Crystal	Symmetry	Case	Functional	⁶⁹Ga quadrupole coupling constant [MHz]	Site spin magnetisation (Voronoi-cell integration) [electrons]
β-gallium oxide	C2/m	Al<sub>Ga</sub>–Be<sub>Ga</sub> pair, charge +1, spin 1, on the Ga site with 4 O at a mean 1.84 Å and the Ga site with 6 O at a mean 2.00 Å, about C1 symmetry, nucleus: Ga with 6 O at 1.91 to 2.18 Å, 2.18 Å from the atom with the most spin	PBEsol on HSE06 geometries	23.2	-0.004
hexagonal gallium nitride	-	B<sub>Ga</sub>–Fe<sub>Ga</sub> pair, charge -1, spin 2, about C1 symmetry, nucleus: Ga with 4 N at 1.91 to 2.00 Å, 3.09 Å from the atom with the most spin	r2SCAN on HSE06 geometries	-16.0	0.004